When Sn₂GeSi [P4̄m2, tetragonal] is calculated with GFN1-xTB (tight binding), the mean atomic volume is 27.9 A^3/atom.